orthorhombic SbSBr (Pnma, #62) (+2.4% biaxial strain in the (100) plane, other dimensions held) was studied in LDA (remark: doubtful: the k-points may have missed a band edge, or a crossing of bands), where its mean electron mass equals 0.35 electron masses.
BiIn3Se2Te4 (R3m) was studied in optB88-vdW, where its density of states within about 0.2 eV of the Fermi level equals 0.240 states/eV per atom.